Calculated properties

[DFT-PBE] SnSiO4 (space group Cmmm), at 4 GPa: lowest optical phonon frequency at Γ (imaginary shown as negative) = 132.1 cm-1
[DFT-PBEsol] BiO2 (space group P42/mnm), under uniaxial strain of +3.6% in the [001] direction, other dimensions fixed: N(E) within ~0.2 eV of EF = 0.381 states/eV per atom, E(ε) − E(0) = 14.09 meV/atom, uniaxial normal stress (compression negative) = 8.430 GPa
[SevenNet-0 (machine-learned potential)] TiWO4 (space group Cmmm), (100) plane strained biaxially by -1.5% (remark: doubtful: it relaxed to a cell whose proportions differ from the given one's by over 8%): E(ε) − E(0) = 7.999 meV/atom, half-trace of the in-plane stress tensor (compression negative) = -7.399 GPa
[DFT-PBE] Ru4NbTaSc2Si4 (space group Pm), +1.12% shear deformation between [001] and [100]: N(E) within ~0.4 eV of EF = 0.571 states/eV per atom, E(ε) − E(0) = 0.509 meV/atom, stress in shear = 0.927 GPa
[DFT-PBE] ZrRu3C (space group Pm-3m) (remark: without LO-TO splitting): top zone-centre optical mode = 508 cm-1
[DFT-PBE] MoSnS2Se2, isolated sheet: lattice parameter a = 3.439 Å, b-axis lattice constant = 6.443 Å, mean distance to the closest neighbouring atom = 2.501 Å, vertical distance between the top and bottom atoms = 3.282 Å
[DFT (r2SCAN)] wurtzite GeC: theoretical density = 5.892 g cm⁻³, mean distance to the closest neighbouring atom = 1.976 Å, lattice parameter a = 3.222 Å, c-axis lattice parameter = 5.306 Å, shortest interatomic distance involving Ge = 1.976 Å
[SCAN] SrAlSnH (space group P3m1): average volume per atom = 22 Å^3/atom